Calculated properties

Task: estimate the r²SCAN+rVV10 result for cubic perovskite CsCaBr3.
Answer: volume 36.2 Å³ per atom